tetragonal SrSnO3 in I4/mcm, temperature: 300 | self-consistent phonons (a learned potential corrected by r2SCAN, on DFT's structure as the potential relaxed it when warm) | anharmonicity σ, without zero-point motion, at 300 K by SCPH in a potential corrected to r2SCAN: 0.23